Crystal	System	Functional	Remark	Point-defect segregation energy from bulk RuAl (negative if exothermic) [eV]
diffusion of the interstitial C along the coincidence interface of RuAl(110) with Ti(0001)	matched at 10:18 surface cells, rotated by 5.3°, Ti strained by -2.2% and -4.2%	r2SCAN	this method missed its lab check; an idealized interface; the defect probably lies lower away from the interface	-1.59